According to r²SCAN, the (100) surface of BaCu8P4 [P-1] (5.0 Å film) has a workfunction of 4.70 eV.

According to GGA-PBEsol, the (010) face of InAuSr [Pnma] (film thickness 9.5 Å) has a workfunction of 3.36 eV.

According to HISS, the (010) face of V3B4 [Immm] (film thickness 4.5 Å) has a workfunction of 4.62 eV.

At the r²SCAN level, the (110) face of Al2CuIr [Cmme] (film thickness 6.4 Å) shows a workfunction of 4.83 eV.

According to AM05, the (100) face of BiSc2La2Sb [I4mm] (film thickness 4.5 Å) has a workfunction of 2.51 eV.

At the GGA-PBEsol level, a (110)-oriented film of Al2MnV (thickness ≈ 12 Å, Ga substituted for the outermost Al) (remark: doubtful) shows a workfunction of 4.56 eV.

At the r²SCAN level, the (0001) face of Mo2Ta5 [R-3m] (film thickness 13.0 Å) shows a workfunction of 3.65 eV.

At the r²SCAN level, the (110) surface of TaCoNiAl [F-43m] (6.3 Å film) shows a workfunction of 4.53 eV.

At the r²SCAN level, the (11-20) face of MoWNb2C4 [P3m1] (film thickness 7.4 Å) shows a workfunction of 4.02 eV.

According to HSE06, the (001) face of IrRu5Ti6 [Immm] (film thickness 19.4 Å) has a workfunction of 4.55 eV.

At the GGA-PBEsol level, the (100) face of Al3Ni3Co [Imm2] (film thickness 4.0 Å) shows a workfunction of 4.46 eV.

At the r²SCAN level, the (11-20) face of Co4Ir3 [R-3m] (film thickness 5.2 Å) shows a workfunction of 4.77 eV.

At the SG4 level, the (100) face of HfSc5N4 [C2/m] (film thickness 20.2 Å) shows a workfunction of 2.59 eV.

At the mBEEF level, the (100) face of TaHfVC3 [I4mm] (film thickness 9.4 Å) shows a workfunction of 3.86 eV.

According to HSEsol, the (100) surface of Fe2PdNi [I4/mmm] (3.6 Å film) has a workfunction of 4.42 eV.

At the r²SCAN level, the (10-10) face of barium cuprate (BaCuO2) [P3_121] (film thickness 16.3 Å) shows a workfunction of 3.80 eV.